Calculated properties

| Compound | Symmetry | Case | Theory | Remark | Result |
|---|---|---|---|---|---|
| MgMnB4 | P6/mmm, #191 | - | r2SCAN meta-GGA | the magnetic order is undecided | net magnetic moment μ 0.00 Bohr magnetons per atom |
| Pt3Ag3C4 | P-3 | no spin | r2SCAN meta-GGA | - | ΔEf 0.15 eV per atom |
| monoclinic GaAlO3 | - | - | r2SCAN meta-GGA | - | ΔEf -2.67 eV per atom |
| BiCuNi2O6 | R3, #146 | - | r2SCAN+U+rVV10 | - | theoretical Eg^dir 0.57 eV |
| GaV2O4 | P2/c | - | r2SCAN+U+rVV10 | - | density 5.26 g cm⁻³ |
| MgSb2S4 | Pbam, #55 | - | r2SCAN+rVV10 | - | bulk modulus K 19 GPa |
| CuTe2Cl | Cmce, #64 | scheme: MBD-FI, parts: layers | HSE06+MBD-FI | - | HSE06+MBD-FI exfoliation energy 16.9 meV/Å^2 |
| LaMnF6 | P21/c | - | r2SCAN+U | - | maximum local magnetic moment 3.25 Bohr magnetons; magnetization 0.00 T; energy by which FM order is favored over the best competing order -17 meV per magnetic atom |